At the PBEsol level, Zr₆C₃N₂ (C2/m, No. 12) shows a density of states within about 0.4 eV of the Fermi level of 0.309 states/eV per atom, a shear modulus (Hill average) of 147.0 GPa, a Young's modulus (Hill average) of 357.2 GPa, a Poisson's ratio (Hill average) of 0.215, a longitudinal speed of sound in a polycrystal of 7.702 km/s and a transverse speed of sound in a polycrystal of 4.642 km/s. At the MN15-L level, HfZrV₄ (F4̄3m, No. 216) shows a density of states within about 0.4 eV of the Fermi level of 1.897 states/eV per atom. According to r2SCAN+D3(BJ)-ATM, Hg substituting for Al (4-fold site) in Ba5Al5Sn (P-6m2) (1 in 20) has a density of states within about 0.4 eV of the Fermi level of 0.359 states/eV per atom. At the PBEsol level, Ag(Pd) (next to 6 Cu and 8 Pd) in Pd₇Cu₄Ga (P3̄m1, No. 164) (1 out of 21) (remark: doubtful: the average over energy may be far from the value at the Fermi level itself, and can even change the other way) shows a density of states within about 0.4 eV of the Fermi level of 0.556 states/eV per atom. At the PBEsol level, Pt substituting for Rh in Nb5Ir4Rh (P4/mmm) (1 in 4) shows a density of states within about 0.4 eV of the Fermi level of 0.793 states/eV per atom. At the r2SCAN level, Ti(Nb) (next to 2 Au and 12 Nb) in Nb₃Au₂ (I4/mmm, No. 139) (1 out of 15) shows a density of states within about 0.4 eV of the Fermi level of 0.661 states/eV per atom. At the mBEEF level, a neutral Zr vacancy in ZrVRh6 (P4/mmm) (32-atom cell) shows a density of states within about 0.4 eV of the Fermi level of 0.832 states/eV per atom. At the HSE06 level, C14 TaV₂ shows a density of states within about 0.4 eV of the Fermi level of 0.666 states/eV per atom. According to LDA, ZrTi₂TaN₄ (P2/m, No. 10) has a density of states within about 0.4 eV of the Fermi level of 0.414 states/eV per atom. At the HISS level, neutral Ge(Sc) in La₃Sc₂Ge₃ (P6₃/mcm, No. 193) (supercell size: 32 atoms) shows a density of states within about 0.4 eV of the Fermi level of 0.593 states/eV per atom. According to r2SCAN, a neutral V-on-Hf antisite in HfTi2VN4 (P4mm) (32-atom cell) has a density of states within about 0.4 eV of the Fermi level of 0.447 states/eV per atom, a spin polarisation near the Fermi level of 15.78 %, a net spin moment of the cell of 7.814 μB and a largest spin moment on one atom of 1.603 μB. At the r2SCAN+rVV10 level, Pt₄S₆SeTe (P3m1, No. 156) shows a density of states within about 0.4 eV of the Fermi level of 0.194 states/eV per atom. At the PBEsol level, neutral V(Pt) (next to 6 Hf, 2 Pt and 4 Si) in HfPtSi (P2₁/m, No. 11) (supercell size: 36 atoms) shows a density of states within about 0.4 eV of the Fermi level of 0.322 states/eV per atom. According to PBEsol, Rh₃InPbS₂ (R3̄m, No. 166) has a density of states within about 0.4 eV of the Fermi level of 0.326 states/eV per atom. At the PBEsol level, CoSe₂ (Fd3̄m, No. 227) shows a density of states within about 0.4 eV of the Fermi level of 0.713 states/eV per atom. At the LAK level, Ta₂NbN₃ (P6̄, No. 174) shows a density of states within about 0.4 eV of the Fermi level of 0.099 states/eV per atom. According to HSE06, IrCo₄Cu₃Al₈ (Pmm2, No. 25) has a density of states within about 0.4 eV of the Fermi level of 0.224 states/eV per atom, a spin polarisation near the Fermi level of -2.49 % and a largest spin moment on one atom of 1.352 μB. At the MS0 level, neutral V(Rh) in Fe₂Ir₉Rh (P4/mmm, No. 123) (supercell size: 48 atoms) shows a density of states within about 0.4 eV of the Fermi level of 1.006 states/eV per atom, a spin polarisation near the Fermi level of 17.37 % and a largest spin moment on one atom of 3.064 μB. At the r2SCAN+SOC level, neutral V(Cr) in Mo₃Cr (Pm3̄n, No. 223) (supercell size: 32 atoms) shows a density of states within about 0.4 eV of the Fermi level of 0.744 states/eV per atom. At the HSE06 level, neutral Sr(La) (site 3 of 3) in SrLa₃Ti₄O₁₂ (Pmm2, No. 25) (supercell size: 40 atoms) shows a density of states within about 0.4 eV of the Fermi level of 0.276 states/eV per atom. At the WC level, a neutral As-on-Co antisite in Sc5Co2As (Fmmm) (32-atom cell) shows a density of states within about 0.4 eV of the Fermi level of 0.973 states/eV per atom. According to PBEsol, neutral Auᵢ in AuSnSb (F4̄3m, No. 216) (supercell size: 24 atoms) has a density of states within about 0.4 eV of the Fermi level of 0.373 states/eV per atom. According to r2SCAN, BaTiP2 (P4/nmm) has a density of states within about 0.4 eV of the Fermi level of 0.126 states/eV per atom. According to r2SCAN+SOC, Sc₂IrPt (Cmmm, No. 65) has a density of states within about 0.4 eV of the Fermi level of 0.476 states/eV per atom. At the r2SCAN level, a neutral Ga-on-Ti antisite (6-fold site) in Ti5GaSb2 (I4/mcm) (32-atom cell) shows a density of states within about 0.4 eV of the Fermi level of 0.786 states/eV per atom. According to LDA, Bi(S) (site 1 of 4) in Nb₂MoVS₈ (Imm2, No. 44) (1 out of 16) has a density of states within about 0.4 eV of the Fermi level of 0.642 states/eV per atom. According to HSE06, vanadium incorporated on the tungsten sublattice in WTi₃C₄ (I4/mmm, No. 139) (1 out of 4) has a density of states within about 0.4 eV of the Fermi level of 0.244 states/eV per atom. At the r2SCAN level, Ge substituting for Si (next to 2 Pd, 2 Si and 4 Ti) in ZrTi2PdSi4 (Pm) (25% Ge) shows a density of states within about 0.4 eV of the Fermi level of 0.465 states/eV per atom. At the optB88-vdW level, As(Sn) (4-fold site) in La₂Rh₄GaSn₃ (C222, No. 21) (1 out of 9) shows a density of states within about 0.4 eV of the Fermi level of 0.683 states/eV per atom. According to PBEsol, neutral V(In) (site 6 of 6) in In₉Ga₂Sn (Pmmm, No. 47) (supercell size: 24 atoms) has a density of states within about 0.4 eV of the Fermi level of 0.454 states/eV per atom. According to r2SCAN, NbCo₂Cu (Fm3̄m, No. 225) has a density of states within about 0.4 eV of the Fermi level of 0.495 states/eV per atom. At the mBEEF level, a neutral Se vacancy (site 2 of 2) in Mo3VS6Se2 (Cm) (24-atom cell) shows a density of states within about 0.4 eV of the Fermi level of 0.322 states/eV per atom.